Calculated properties

Formula  Space group  System  Theory  Total magnetic moment change ΔM upon vacancy formation [μB]
Ca2LaAl3Sn2O12  I41/acd  v_O^0  r²SCAN+rVV10  0.00
Ni2Te3O8  C2/c  v_O^0  r²SCAN+U  0.00